Calculated properties

- titanium-doped Hf₀.₅Zr₀.₅O₂ in the polar Pca2_1 phase, Ti on 6.25% of cation sites, in-plane lattice fixed to the polar phase's (111) plane at +3% biaxial strain, most stable orientation of this phase, one Hf₁₅Zr₁₅Ti₂O₆₄ special quasirandom structure: r2SCAN+rVV10 mean qB(Ti) 2.36 e, mean qB(Hf) 2.73 e, mean qB(Zr) 2.69 e, mean qB(O) -1.34 e
- Ti-doped orthorhombic Pbcn Hf₀.₅Zr₀.₅O₂ with 3.12% of cation sites doped, cell and ions relaxed to zero stress, single Zr₁₆Hf₁₅TiO₆₄ SQS cell: r2SCAN+rVV10 mean qB(Ti) 2.38 e, mean qB(Hf) 2.74 e, mean qB(Zr) 2.71 e, mean qB(O) -1.35 e
- titanium-doped ZrO₂, monoclinic P21/c polymorph, 6.25% cation-site doping, in-plane lattice fixed to the polar phase's (001) plane at 0% biaxial strain, most stable orientation of this phase, one Zr₃₀Ti₂O₆₄ special quasirandom structure: r2SCAN+rVV10 mean qB(Ti) 2.35 e, mean qB(Zr) 2.68 e, mean qB(O) -1.33 e
- Ti2AlC [P63/mmc]: r2SCAN meta-GGA average Bader atomic charge, Ti 1.42 e, average Bader atomic charge, Al -0.82 e, average Bader atomic charge, C -2.02 e
- titanium-doped HfO₂ in the polar Pca2_1 phase, Ti on 12.5% of cation sites, (001) film, 0% biaxial strain, one Hf₂₈Ti₄O₆₄ SQS: r2SCAN+rVV10 mean qB(Ti) 2.36 e, mean qB(Hf) 2.73 e, mean qB(O) -1.34 e
- titanium-doped Hf₀.₅Zr₀.₅O₂, monoclinic P21/c polymorph, 12.5% cation-site doping, in-plane lattice fixed to the polar phase's (111) plane at 0% biaxial strain, most stable orientation of this phase, one Hf₁₄Zr₁₄Ti₄O₆₄ special quasirandom structure: r2SCAN+rVV10 (remark: the monoclinic phase is strongly distorted) mean qB(Ti) 2.36 e, mean qB(Hf) 2.73 e, mean qB(Zr) 2.69 e, mean qB(O) -1.33 e
- polar orthorhombic (Pca21) HfO2 with Ti on 6.25% of the cation sites, (001) film at -3% biaxial strain, one quasi-random Hf30Ti2O64 cell: r2SCAN+rVV10 mean qB(Ti) 2.36 e, mean qB(Hf) 2.72 e, mean qB(O) -1.35 e
- titanium-doped ZrO₂ in the polar Pca2_1 phase, Ti on 12.5% of cation sites, (111) film, 0% biaxial strain, one Zr₂₈Ti₄O₆₄ SQS: r2SCAN+rVV10 mean qB(Ti) 2.36 e, mean qB(Zr) 2.69 e, mean qB(O) -1.32 e